Task: estimate the PBEsol result for Sb_{Ti} (site 3 of 3) in Al2C3Ti5 MAX phase (1 out of 20).
Answer: density of states within about 0.4 eV of the Fermi level 0.373 states/eV per atom

Q: What does PBEsol give for AlAu5Mn (space group P4/mmm, tetragonal)?
A: The volume is 17.1 Å³/atom.

Task: estimate the r²SCAN result for a (110)-oriented surface of AlFe5Ti4 (space group P4/mmm, tetragonal) (d_slab = 4.1 Å) (remark: doubtful).
Answer: density of states within about 0.2 eV of the Fermi level 0.856 states/eV per atom, spin polarisation near the Fermi level -41.92 % and largest spin moment on one atom 2.461 μB

Q: What does PBEsol give for neutral V_{Zn} (site 3 of 3) in Ca2Ga3SiZn4 (space group P-4m2, tetragonal) (vs. pure elements, 30 atoms/cell)?
A: The formation energy is 0.51 eV.

Q: What does PBEsol give for neutral V_{N} (next to 1 Mo and 3 Nb) in Al3MoN6Nb2 (space group P3m1, trigonal) (vs. pure elements, 48 atoms/cell) (remark: doubtful: the cells may differ in a second way, such as a distortion that only some of them made, so their differences needn't come from the stated change)?
A: The formation energy is 1.30 eV.

Task: estimate the HSE06 result for neutral F_{i} in AlCsF6Hg (space group P312, trigonal) (vs. pure elements, 27 atoms/cell) (remark: doubtful: it includes the strain energy of another functional's geometry).
Answer: formation energy 0.84 eV

Task: estimate the PBEsol result for neutral V_{Mn} in Cu2MnS4Si (space group I-42m, tetragonal) (vs. pure elements, 32 atoms/cell).
Answer: formation energy 1.29 eV

Task: estimate the SOGGA result for Bi2Sc3Te (space group C2/c, monoclinic).
Answer: density of states within about 0.4 eV of the Fermi level 0.503 states/eV per atom